Calculated properties

We ran r2SCAN+SOC on a neutral copper-on-aluminum antisite in PtCu$_2$Al in I$\bar{4}$m2, no. 119 (32-atom host supercell, chemical potentials taken from the elemental phases) and found that its formation energy is 1.18 eV.
When Fe13Co2Ir in P4/mmm is calculated with r2SCAN+rVV10, the density of states within about 0.4 eV of the Fermi level is 0.539 states/eV per atom, the spin polarisation near the Fermi level is -36.08 %, the largest spin moment on one atom is 2.875 μB and the energy of mixing from Fe13Ir3 and Fe13Co3 in the P4/mmm structure is 1.514 meV/atom.